DFT results

wurtzite AlN (P63mc, hexagonal), Si_N defect, charge state +1, 2 unpaired electrons | r2SCAN meta-GGA | displacement of Si from the lattice site 0.19 Å